DFT results

4H-SiC (P63mc), vacancy of C next to a vacancy of Si, 4H polytype, charge -1, spin 1/2, on the quasi-cubic site of C and the quasi-cubic site of Si, about Cs symmetry, nucleus: C with 4 Si at 1.88 to 1.90 Å, 2.93 Å from the atom with the most spin, mean of 2 alike / HSE06 / smallest-magnitude principal value of the ¹³C hyperfine tensor 10.2 MHz / intermediate-magnitude principal value of the ¹³C hyperfine tensor 10.3 MHz / largest-magnitude principal component of the carbon-13 HFC tensor 23.3 MHz / core-polarization contribution to the ¹³C isotropic hyperfine coupling constant -4.40 MHz
C (Fd-3m), N on C's site next to a vacancy of C, charge -2, spin 1/2, about Cs symmetry, nucleus: C with 4 C at 1.54 to 1.56 Å, 2.46 Å from the atom with the most spin, mean of 2 alike / HSE06 / smallest-magnitude principal value of the ¹³C hyperfine tensor 22.7 MHz / intermediate-magnitude principal value of the ¹³C hyperfine tensor 22.7 MHz / largest-magnitude principal component of the carbon-13 HFC tensor 31.9 MHz / core-polarization contribution to the ¹³C isotropic hyperfine coupling constant -2.68 MHz